Simulation summary

Q: What does r²SCAN+D3(BJ) give for cubic Xe in Im3̄m, cubic (at 1 gigapascals)?
A: The strong-absorption onset (α = 10 μm⁻¹) is 7.856 eV, the power reflection coefficient at 589 nm is 5.907 %, the refractive index n (λ = 589 nm) is 1.642, the 589 nm extinction coefficient is 0.000, the refractive index n (λ = 193 nm) is 1.925 and the 193 nm extinction coefficient is 0.000.
Experiment gives Xe (solid, Fm-3m) at ambient pressure a refractive index of 1.49 (at 488 nm, 60 K).

Q: What does HSEsol give for monoclinic CsIO₂ in C2/c, monoclinic?
A: The strong-absorption onset (α = 10 μm⁻¹) is 4.977 eV, the power reflection coefficient at 589 nm is 12.29 %, the refractive index n (λ = 589 nm) is 2.079, the 589 nm extinction coefficient is 0.000, the refractive index n (λ = 193 nm) is 1.788 and the 193 nm extinction coefficient is 1.177.

Task: estimate the HSE06 result for trigonal ordered Hf₀.₅Zr₀.₅SiC₂ in P3m1, trigonal.
Answer: strong-absorption onset (α = 10 μm⁻¹) 1.561 eV, power reflection coefficient at 589 nm 36.06 %, refractive index n (λ = 589 nm) 3.367, 589 nm extinction coefficient 1.411, refractive index n (λ = 193 nm) 2.771 and 193 nm extinction coefficient 2.062

Q: What does SOGGA give for tetragonal BeCu₂GeS₄ in I4̄, tetragonal?
A: The strong-absorption onset (α = 10 μm⁻¹) is 1.777 eV, the power reflection coefficient at 589 nm is 32.70 %, the refractive index n (λ = 589 nm) is 3.173, the 589 nm extinction coefficient is 1.201, the refractive index n (λ = 193 nm) is 2.505 and the 193 nm extinction coefficient is 1.705.

Q: What does PBEsol give for cubic BeZrIrAl intermetallic in F4̄3m, cubic?
A: The strong-absorption onset (α = 10 μm⁻¹) is 1.362 eV, the power reflection coefficient at 589 nm is 54.94 %, the refractive index n (λ = 589 nm) is 6.008, the 589 nm extinction coefficient is 2.055, the refractive index n (λ = 193 nm) is 1.994 and the 193 nm extinction coefficient is 2.699.

Q: What does MGGAC give for tetragonal OSr₂Te in P4/nmm, tetragonal (at 6 gigapascals)?
A: The strong-absorption onset (α = 10 μm⁻¹) is 3.740 eV, the power reflection coefficient at 589 nm is 14.84 %, the refractive index n (λ = 589 nm) is 2.253, the 589 nm extinction coefficient is 0.000, the refractive index n (λ = 193 nm) is 2.381 and the 193 nm extinction coefficient is 1.102.

Task: estimate the HSE06 result for hexagonal Cl₂ILi in P6₃/mmc, hexagonal (at 1 gigapascals).
Answer: strong-absorption onset (α = 10 μm⁻¹) 4.374 eV, power reflection coefficient at 589 nm 11.68 %, refractive index n (λ = 589 nm) 2.038, 589 nm extinction coefficient 0.003, refractive index n (λ = 193 nm) 0.923 and 193 nm extinction coefficient 1.068

Task: estimate the PBEsol result for monoclinic GaN₃SiSn in Cc, monoclinic.
Answer: strong-absorption onset (α = 10 μm⁻¹) 2.279 eV, power reflection coefficient at 589 nm 31.47 %, refractive index n (λ = 589 nm) 3.545, 589 nm extinction coefficient 0.187, refractive index n (λ = 193 nm) 2.148 and 193 nm extinction coefficient 1.521

Task: estimate the PBEsol result for SnCd2HgS4 in I-42m.
Answer: strong-absorption onset (α = 10 μm⁻¹) 1.453 eV, power reflection coefficient at 589 nm 20.71 %, refractive index n (λ = 589 nm) 2.603, 589 nm extinction coefficient 0.388, refractive index n (λ = 193 nm) 1.755 and 193 nm extinction coefficient 1.905

Q: What does r²SCAN+D4 give for wurtzite AsGa ([0001]–[11̄00] shear strain: +5.4%)?
A: The strong-absorption onset (α = 10 μm⁻¹) is 2.420 eV, the power reflection coefficient at 589 nm is 34.56 %, the refractive index n (λ = 589 nm) is 3.839, the 589 nm extinction coefficient is 0.228, the refractive index n (λ = 193 nm) is 1.398 and the 193 nm extinction coefficient is 2.858.
Experiment gives unstrained AsGa (F-43m) a refractive index of 3.65 (at 700 nm, 300 K).

Q: What does PBEsol give for Sr4TaVN2O6 in Amm2?
A: The strong-absorption onset (α = 10 μm⁻¹) is 2.408 eV, the power reflection coefficient at 589 nm is 24.03 %, the refractive index n (λ = 589 nm) is 2.895, the 589 nm extinction coefficient is 0.265, the refractive index n (λ = 193 nm) is 2.008 and the 193 nm extinction coefficient is 1.147.

Task: estimate the r2SCAN result for monoclinic Pb₆S₂SeTe₃ in C2/m, monoclinic (biaxial ε_∥ = +1.5%, (001) plane).
Answer: strong-absorption onset (α = 10 μm⁻¹) 1.633 eV, power reflection coefficient at 589 nm 56.11 %, 589 nm extinction coefficient 2.021, refractive index n (λ = 193 nm) 0.877 and 193 nm extinction coefficient 1.322

Q: What does PBE0 give for CuAu-ordered CuInS₂ in P4̄m2, tetragonal (biaxial ε_∥ = -1.6%, (001) plane)?
A: The strong-absorption onset (α = 10 μm⁻¹) is 2.634 eV, the power reflection coefficient at 589 nm is 22.71 %, the refractive index n (λ = 589 nm) is 2.778, the 589 nm extinction coefficient is 0.323, the refractive index n (λ = 193 nm) is 2.465 and the 193 nm extinction coefficient is 1.459.
In experiments on unstrained CuInS2 (chalcopyrite, I-42d), the refractive index is 2.6.

Task: estimate the HSE06 result for orthorhombic magnesium vanadium oxide MgVO₃ in Cmcm, orthorhombic (biaxial ε_∥ = -1%, (010) plane).
Answer: strong-absorption onset (α = 10 μm⁻¹) 4.290 eV, power reflection coefficient at 589 nm 7.971 %, refractive index n (λ = 589 nm) 1.787, 589 nm extinction coefficient 0.000, refractive index n (λ = 193 nm) 2.149 and 193 nm extinction coefficient 0.003

Task: estimate the HSE06 result for CsK2TlCl4 in P2/m (+1.5% biaxial strain in the (010) plane, other dimensions held).
Answer: strong-absorption onset (α = 10 μm⁻¹) 5.319 eV, power reflection coefficient at 589 nm 6.593 %, refractive index n (λ = 589 nm) 1.691, 589 nm extinction coefficient 0.000, refractive index n (λ = 193 nm) 1.965 and 193 nm extinction coefficient 0.875

Q: What does r²SCAN+D3(BJ) give for tetragonal Bi₄Ge₃O₁₂ in I4/mmm, tetragonal (+3% axial strain in the [110] direction)?
A: The strong-absorption onset (α = 10 μm⁻¹) is 4.147 eV, the power reflection coefficient at 589 nm is 18.66 %, the refractive index n (λ = 589 nm) is 2.521, the 589 nm extinction coefficient is 0.000, the refractive index n (λ = 193 nm) is 2.507 and the 193 nm extinction coefficient is 1.641.
Experiment gives unstrained Bi4Ge3O12 (I-43d) a refractive index of 2.098 (single crystal, at 630 nm).

Task: estimate the evGW@r²SCAN result for cinnabar-type HgSe ([112̄0]–[11̄00] shear strain: +3.6%).
Answer: strong-absorption onset (α = 10 μm⁻¹) 2.876 eV, power reflection coefficient at 589 nm 30.06 %, refractive index n (λ = 589 nm) 3.421, 589 nm extinction coefficient 0.139, refractive index n (λ = 193 nm) 1.453 and 193 nm extinction coefficient 2.142
Experiment gives unstrained HgSe (F-43m) a refractive index of 3.46 (at 589 nm).

Task: estimate the DD-r²SCANH result for cubic Ba₄Ga₆O₁₂S in I4̄3m, cubic.
Answer: strong-absorption onset (α = 10 μm⁻¹) 6.286 eV, power reflection coefficient at 589 nm 6.295 %, refractive index n (λ = 589 nm) 1.670, 589 nm extinction coefficient 0.000, refractive index n (λ = 193 nm) 2.092 and 193 nm extinction coefficient 0.207

Task: estimate the MGGAC result for cubic Cl₆Fr₂Te in Fm3̄m, cubic.
Answer: strong-absorption onset (α = 10 μm⁻¹) 3.538 eV, power reflection coefficient at 589 nm 10.27 %, refractive index n (λ = 589 nm) 1.943, 589 nm extinction coefficient 0.000, refractive index n (λ = 193 nm) 1.863 and 193 nm extinction coefficient 1.735

Task: estimate the HSE06 result for monoclinic zinc cadmium niobium nitride ZnCdNbN₃ in Cm, monoclinic.
Answer: strong-absorption onset (α = 10 μm⁻¹) 3.718 eV, power reflection coefficient at 589 nm 20.65 %, refractive index n (λ = 589 nm) 2.666, 589 nm extinction coefficient 0.000, refractive index n (λ = 193 nm) 2.558 and 193 nm extinction coefficient 1.709

Task: estimate the HSE06 result for orthorhombic GaMnNO in Pca2₁, orthorhombic (remark: not the ground state).
Answer: strong-absorption onset (α = 10 μm⁻¹) 4.566 eV, power reflection coefficient at 589 nm 14.58 %, 589 nm extinction coefficient 0.169, refractive index n (λ = 193 nm) 2.534 and 193 nm extinction coefficient 0.694

Q: What does PBEsol give for ScCuO3 in Pbcm (on the lattice of YCuO3)?
A: The strong-absorption onset (α = 10 μm⁻¹) is 1.344 eV, the power reflection coefficient at 589 nm is 37.49 %, the refractive index n (λ = 589 nm) is 2.449, the 589 nm extinction coefficient is 1.943, the refractive index n (λ = 193 nm) is 1.779 and the 193 nm extinction coefficient is 1.866.

Task: estimate the HSE06 result for PbAg2GeO4 in I222.
Answer: strong-absorption onset (α = 10 μm⁻¹) 3.309 eV, power reflection coefficient at 589 nm 17.30 %, refractive index n (λ = 589 nm) 2.424, 589 nm extinction coefficient 0.000, refractive index n (λ = 193 nm) 2.069 and 193 nm extinction coefficient 1.296

Q: What does AM05 give for hexagonal diamond Si in P63/mmc?
A: The strong-absorption onset (α = 10 μm⁻¹) is 2.401 eV, the power reflection coefficient at 589 nm is 42.22 %, the refractive index n (λ = 589 nm) is 4.706, the 589 nm extinction coefficient is 0.151, the refractive index n (λ = 193 nm) is 0.812 and the 193 nm extinction coefficient is 2.724.
Measurements on Si (amorphous) find a refractive index of 3.6 (at 1060 nm, 298 K).